When an In atom (bonded to 5 O at 2.02 to 2.20 Å) in amorphous In-Ga-Zn oxide (In:Ga:Zn = 4:2:3) (defect-free, quenched sample 1) is calculated with r²SCAN (remark: such values missed their lab check, which had only other elements; a learned potential made the glass), the quadrupole coupling C_Q of ¹¹⁵In is -150 MHz and the field-gradient asymmetry η is 0.60.

We ran LAK on r²SCAN geometries on an In atom (bonded to 5 O at 2.05 to 2.18 Å) in amorphous phase of In-Ga-Zn-O with 1:3:2 cation stoichiometry (melt-quench model no. 2, without defects) (remark: such values missed their lab check, which had only other elements; a learned potential made the glass) and found that its quadrupole coupling C_Q of ¹¹⁵In is 178 MHz.